Calculated properties

* Mn2Rh2B (P4/mmm): DFT-r2SCAN largest atomic moment 3.34 μB, magnetisation 0.00 T, size of the spin polarisation at Fermi level 0.0 %, lead of parallel spins over the best other order -24 meV per magnetic atom
* rhombohedral MnIn3P3Se (R3m): DFT-r2SCAN shear modulus 28 GPa, Young's modulus 73 GPa
* Mn3Br5 (P21/m): r²SCAN+U volume 28.8 Å³/atom
* tetragonal KCd2TlSn (P4/nmm): DFT-r2SCAN volume 29.7 Å³/atom